First-principles data

MgPdZn4 (space group F-43m)
functional: r2SCAN
absorption of a small sphere in water (400 to 700 nm): 9.6 μm²/μm³
absorption of a small sphere in water (700 to 1350 nm): 3.3 μm²/μm³

Pd5AgAu2 (space group Pbam)
functional: r2SCAN
absorption of a small sphere in water (400 to 700 nm): 20 μm²/μm³
absorption of a small sphere in water (700 to 1350 nm): 4.5 μm²/μm³

Ca2YCu2 (space group P4/mbm)
functional: r2SCAN
absorption of a small sphere in water (400 to 700 nm): 30 μm²/μm³
absorption of a small sphere in water (700 to 1350 nm): 5.8 μm²/μm³

Ca2Rh4GaAs3 (space group P-4m2)
functional: r2SCAN
absorption of a small sphere in water (400 to 700 nm): 24 μm²/μm³
absorption of a small sphere in water (700 to 1350 nm): 5.6 μm²/μm³

SrAu2Zn2 (space group I4/mmm)
functional: r2SCAN
absorption of a small sphere in water (400 to 700 nm): 20 μm²/μm³
absorption of a small sphere in water (700 to 1350 nm): 4.1 μm²/μm³

BaIrGe (space group P213)
functional: r2SCAN
absorption of a small sphere in water (400 to 700 nm): 17 μm²/μm³
absorption of a small sphere in water (700 to 1350 nm): 7.8 μm²/μm³

CaPdAl3 (space group P2_1/m)
functional: r2SCAN
absorption of a small sphere in water (400 to 700 nm): 19 μm²/μm³
absorption of a small sphere in water (700 to 1350 nm): 5.1 μm²/μm³

NbFeCo (space group Imma)
functional: r2SCAN
absorption of a small sphere in water (400 to 700 nm): 10 μm²/μm³
absorption of a small sphere in water (700 to 1350 nm): 3.9 μm²/μm³